Computed values

Crystal, System, Theory, Remark, Surface-normal component of the infrared intensity per cell [km/mol]
low-cristobalite SiO₂(101) (single-silanol coverage: 4.9 nm⁻²), "band of the bend of OH bonded to Hf and Si (one mode per cell) at the reacting site before the step O-HfCl2(OH)* + H2O → O-HfCl(OH)2* + HCl (earlier: HfCl4 binds at O-H and loses Cl as HCl, then H2O replaces the grafted group's Cl with OH, releasing HCl), 1.6 nm² supercell", rev-vdW-DF2, not checked against measurements, 210
clean Si(100)-p(2×2) with buckled dimers, "band of the rock of CH3 bonded to N (the highest in wavenumber of 3 such; 3 modes per cell) at the reacting site after the step HfCp(NMe2)3 → Hf(C5H5)(NMe2)2* + NMe2*, 1.2 nm² supercell", r2SCAN+rVV10, not checked against measurements; the product may have lower forms, 8.6